DFT results

SiO2 (Pna21), +3% biaxial strain in the (001) plane, other dimensions held by DFT-PBE (remark: doubtful) → hole mass (harmonic mean over directions) 1.790 m_e
lanthanum scandate (LaScO3) (P3m1) by AM05 → hole mass (harmonic mean over directions) 1.922 m_e
B4 magnesium oxide, (11-20) in-plane biaxial strain of +1% by DFT-r2SCAN → hole mass (harmonic mean over directions) 1.087 m_e
Ge2SeTe (Cm), -1% biaxial strain in the (010) plane by GLLB-SC → hole mass (harmonic mean over directions) 0.230 m_e